DFT results

With r2SCAN meta-GGA, we obtain for an arsenic-for-oxygen substitution (AsO) in bromellite (BeO) a Bader charge of the As atom (defect charge +5) of 1.77 e, a Bader charge of the As atom (defect charge +3) of 0.40 e, a Bader charge of the As atom (defect charge +2) of -0.21 e, a Bader charge of the As atom (defect charge +1) of -0.89 e, a Bader charge of the As atom (defect charge 0) of -1.57 e and a Bader charge of the As atom (defect charge -1) of -2.25 e.